Calculated properties

NiMnN2 (I-42d) by HSE06 → calculated E_gap 0.00 eV
Al3BC3 (P6_3cm) by HSE06 → calculated E_gap 2.58 eV